First-principles data

Crystal  Symmetry  Theory  Remark  Result
LaIr2PdAl4  R-3m  r²SCAN  -  R(450 nm) 49 %; R(550 nm) 55 %; R(633 nm) 55 %; R(650 nm) 56 %
MgPdZn  Imma  r²SCAN  metallic, and in good metals electrons carry most of the heat  bulk/shear modulus ratio 2.23; longitudinal wave velocity 5.03 km s⁻¹; sound velocity v_T (shear mode) 2.66 km s⁻¹; v_m 2.98 km s⁻¹; Θ_D 351 K; amorphous limit of the lattice thermal conductivity 0.90 W/(m K)
L12 TiRh3  -  r²SCAN  -  volume-specific absorption cross-section σ_abs/V of a small sphere in H₂O (400–700 nm) 6.4 μm²/μm³; volume-specific absorption cross-section σ_abs/V of a small sphere in H₂O (700–1350 nm) 2.9 μm²/μm³
Cs2EuI4  I4/mmm  r2SCAN+rVV10  -  effective density of states in the valence band at room temperature 1.7e+21 cm^-3; energy separation to the next valence band of the same spin 0.00 eV; energy separation between the spin-up and spin-down valence-band maxima 2.76 eV
Sr5Pd2Ag  I4/mcm  r²SCAN  -  EFG V_zz (Pd) -6.65 ×10²¹ V/m²; EFG asymmetry parameter η at the Pd site 0.23; magnitude of C_Q(Pd) 106 MHz; highest-frequency Pd NQR line 31.5 MHz; EFG V_zz (Ag) -5.36 ×10²¹ V/m²; EFG asymmetry parameter η at the Ag site 0.00
HfPt8  I4/mmm  r²SCAN  -  number of electrons in occupied 5d states per Hf atom 2.9; DOS-weighted average of E − E_F over occupied Hf 5d states -3.83 eV; number of electrons in occupied 5d states per Pt atom 8.9; DOS-weighted average of E − E_F over occupied Pt 5d states -3.42 eV
C2H8N6NiS2  P21/c  r2SCAN+rVV10 shifted to the HSE06 gap  -  long-wavelength refractive index 1.89; ion-clamped dielectric constant 3.59; index of refraction n for 589 nm light 1.94; optical birefringence (λ → ∞) 0.265; refractive-index anisotropy at 589 nm 0.288; Abbe number 29
GaTi5Se8  P1  r²SCAN  -  volume per atom 22 Å^3/atom
YTi6Ge4  R-3m  r²SCAN  -  average Y Bader charge 1.62 e; average Ti Bader charge 0.92 e; average Ge Bader charge -1.78 e
ScRhIrZn  Pmmm  r²SCAN  -  ε_2^inter(3 eV) 15; ε_2^inter(5 eV) 13
ScIr2Ga  P4/mmm  r²SCAN  -  D(E_F) 0.17 per eV per atom
Y5In2Ga  Pbam  r²SCAN  -  volume-specific absorption cross-section σ_abs/V of a small sphere in H₂O (400–700 nm) 20 μm²/μm³; volume-specific absorption cross-section σ_abs/V of a small sphere in H₂O (700–1350 nm) 5.1 μm²/μm³